Calculated properties

At the DFT (r2SCAN) level, an O atom (bonded to 1 Ga and 3 Zn; 3.56 Å from the defect) at interstitial H (charge +1; as a hydroxyl; nearest metals Zn at 2.4 Å, Zn at 2.5 Å, Zn at 2.5 Å, Zn at 2.6 Å and Zn at 2.8 Å) in amorphous Ga-Zn mixed oxide with a molar Ga-to-Zn ratio of 1:5 (remark: such values missed their lab check; a learned potential made the glass; includes a lasting rearrangement of the glass) shows a ¹⁷O QCC (C_Q) of 2.60 MHz and a quadrupolar asymmetry of 0.57.
At the LAK on r2SCAN geometries level, an O atom (bonded to 1 In and 2 Ga; 2.79 Å from the defect) at an O vacancy with one H 2.8 Å away (charge -1; as H on metal; the missing O was bonded to 2 In and 2 Ga; the metals nearest to the vacant site are In at 1.8 Å, Ga at 1.9 Å, In at 2.2 Å, Ga at 2.5 Å and Ga at 3.6 Å) in amorphous In-Ga mixed oxide with a molar In-to-Ga ratio of 2:1 (remark: such values missed their lab check; a learned potential made the glass; metals trap two of the electrons, and in HSE06 such forms are almost never as stable as charge +1; includes a lasting rearrangement of the glass) shows a ¹⁷O QCC (C_Q) of 4.26 MHz.